Calculated properties

TiO2 (Imma), Er substituting for Ti, under +3% of biaxial strain in the (100) plane, 1 in 10
functional: DFT (PBEsol)
net spin moment of the cell: 4 μB
largest spin moment on one atom: 3.093 μB

Y2ScInN4 (Cm), Ba substituting for Y (site 2 of 2), 25% Ba
functional: r2SCAN meta-GGA
net spin moment of the cell: 1 μB
largest spin moment on one atom: 0.354 μB